First-principles data

Task: estimate the r²SCAN+D3(BJ) result for titanium triselenide (P21/m, No. 11) ([010], [100] shear strain component = +1.2%) (remark: without LO-TO splitting).
Answer: top optical phonon 338 cm⁻¹

Q: What does GGA-PBEsol give for VIrCo (P63/mmc) (+0.75% biaxial strain in the (0001) plane) (remark: without LO-TO splitting)?
A: The top optical phonon is 295 cm⁻¹.

Q: What does HSE give for PbHg2Zn2Se5 (I-4m2) (remark: without LO-TO splitting)?
A: The top optical phonon is 208 cm⁻¹.

Task: estimate the MACE-MPA-0 (machine-learned potential) result for barium iron tantalate (Fm-3m, No. 225) (in the Ba2AlTaO6 lattice) (remark: without LO-TO splitting).
Answer: top optical phonon 768 cm⁻¹

Q: What does GGA-PBEsol give for Zn5SSe3Te (R3m) (remark: without LO-TO splitting)?
A: The top optical phonon is 317 cm⁻¹.

Q: What does rVV10 give for Cu2Br3Cl (Pm) (on the lattice of Ag2Br3Cl) (remark: without LO-TO splitting)?
A: The top optical phonon is 228 cm⁻¹.

Task: estimate the GGA-PBEsol result for LaBN2 (R-3m, No. 166) (remark: without LO-TO splitting).
Answer: top optical phonon 1682 cm⁻¹

Q: What does HSE give for CaAg2Se2 (P-3m1, No. 164) (remark: without LO-TO splitting)?
A: The top optical phonon is 189 cm⁻¹.

Q: What does r²SCAN+D3(BJ) give for Hf3SeS5 (R3) (remark: without LO-TO splitting)?
A: The top optical phonon is 327 cm⁻¹.

Task: estimate the GGA-PBEsol result for Nb8Hf (I4/mmm, No. 139) (in the Nb8V lattice) (remark: without LO-TO splitting).
Answer: top optical phonon 228 cm⁻¹

Q: What does HSE12 give for MnCo (Pmma, No. 51) (remark: without LO-TO splitting)?
A: The top optical phonon is 323 cm⁻¹.

Q: What does r²SCAN give for ScNi4Pb (Cmmm, No. 65) (in the ScNi4Ga lattice) (remark: without LO-TO splitting)?
A: The top optical phonon is 430 cm⁻¹.

Task: estimate the PET-OMat-S (machine-learned potential) result for beta-NiMn (remark: without LO-TO splitting).
Answer: top optical phonon 243 cm⁻¹

Q: What does MACE-MPA-0 (machine-learned potential) give for CaMgSeS (Amm2, No. 38) (-2.4% uniaxial strain parallel to [010]) (remark: without LO-TO splitting)?
A: The top optical phonon is 322 cm⁻¹.

Q: What does GGA-PBEsol give for NaPdO6Br (P312, No. 149) (remark: without LO-TO splitting)?
A: The top optical phonon is 654 cm⁻¹.

Task: estimate the BEEF-vdW result for Ga5As4Sb (R3m, No. 160) (remark: without LO-TO splitting).
Answer: top optical phonon 251 cm⁻¹